formula & case & method & remark & ¹⁷O QCC (C_Q) [MHz] \\
\hline
amorphous InGaZnO₄ quenched at 270 K/ps & O atom (bonded to 2 In, 1 Ga and 1 Zn; 3.34 Å from the defect) at an O vacancy (charge +2; the missing O was bonded to 3 In and 1 Zn; nearest metals In at 1.8 Å, Zn at 2.2 Å, In at 2.4 Å, In at 2.6 Å and Zn at 3.3 Å) & LAK on r2SCAN geometries & such values missed their lab check; a learned potential made the glass; includes a lasting rearrangement of the glass & -1.76 \\